DFT results

When F on N's site next to Mn on Ga's site in wurtzite GaN in P63mc (charge -1, spin 5/2, about C1 symmetry, nucleus: Ga with 3 N at 2.00 to 2.06 Å, 3.08 Å from the atom with the most spin) is calculated with HSE06 (remark: the isotropic part lacks core polarization), the isotropic hf interaction constant a of ⁶⁹Ga is -8.82 MHz and the ⁶⁹Ga anisotropic hyperfine parameter b (A∥ = a + 2b) is 0.62 MHz.